PbSnO3 perovskite, SG R3c, σij = 0
functional: r²SCAN+rVV10
remark: not checked against measurements
mean bond length of Pb: 2.666 Å
shortest bond of Pb: 2.598 Å
effective coordination number of Pb: 7.7
largest displacement of Pb from its ideal site: 0.32 Å
mean bond length of Sn: 2.062 Å
shortest bond of Sn: 2.041 Å

tetragonal PbTi0.500Hf0.500O3 with a 180° domain wall parallel to (100), random solid solution, one 180-site model
functional: r²SCAN+rVV10
mean bond length of Pb (inside a domain): 2.749 Å
mean bond length of Ti (inside a domain): 1.996 Å
mean bond length of Hf (inside a domain): 2.081 Å
mean bond length of Pb (at the wall): 2.833 Å
mean bond length of Ti (at the wall): 1.997 Å
mean bond length of Hf (at the wall): 2.084 Å